Simulation summary

## Ag2BeGeSe4 (I-4, No. 82)
r2SCAN results
hole effective mass in the ab plane: 0.93 m0
hole eff. mass (c direction): 0.49 m0

## Ba5Sn2As6 (Pbam, No. 55)
r2SCAN+rVV10 results
hole eff. mass (c direction): 0.21 m0
mh* along a: 3.1 m0
hole effective mass along b: 3.2 m0

## GaMoO4 (I41md, No. 109)
r2SCAN+U results
hole effective mass in the ab plane: 4.7 m0
hole eff. mass (c direction): 13 m0

## BaLu2O4 (Pnma)
r2SCAN results
hole effective mass along b: 2.4 m0
hole eff. mass (c direction): 2.9 m0
mh* along a: 3.2 m0

## K2CdFeCl6 (P-1, No. 2)
r2SCAN+U+rVV10 results
[011] hole mass: 4.2 m0
hole mass along an axis tilted 2° from [101]: 4.6 m0

## MgHfN2 (Pnma, No. 62)
r2SCAN results
hole effective mass along b: 0.20 m0
hole eff. mass (c direction): 1.1 m0
mh* along a: 1.3 m0

## CaFe2O4 (I41/amd)
r2SCAN+U results
hole effective mass in the ab plane: 6.1 m0
hole eff. mass (c direction): 14 m0

## Nd4Zr3O12 (P-1, No. 2)
r2SCAN results
hole mass along an axis tilted 11° from [110]: 3.5 m0
hole mass along an axis tilted 17° from [1−1−1]: 6.5 m0
hole mass along an axis tilted 6° from [1−11]: 14 m0

## Rb2BeBr4 (P21/m, No. 11)
r2SCAN+rVV10 results
hole effective mass along b: 0.49 m0

## Co3Mn2Cr3O16 (Cm, No. 8)
r2SCAN+U results
mh* along a: 1.4 m0
hole effective mass along b: 3.1 m0
hole eff. mass (c direction): 50 m0

## Fr2Se2O5 (Cm)
r2SCAN+rVV10 results
hole eff. mass (c direction): 2.5 m0
hole effective mass along b: 16 m0
effective hole mass mh along the reciprocal axis a*: 33 m0

## KNa2PO3S (Cm, No. 8)
r2SCAN results
hole effective mass mh* at 8° from the (100) normal: 1.9 m0
hole effective mass along b: 27 m0